DFT results

| formula | case | method | remark | E_seg at the most favorable segregation site, relative to a substitutional site in bulk Ru (negative if bound) [eV] |
|---|---|---|---|---|
| molybdenum impurity at the (10-11)[1-210] symmetric tilt boundary in hexagonal close-packed ruthenium | 0.66 nm² per solute atom | PBEsol | the same calculation in r2SCAN missed its lab check | -0.24 |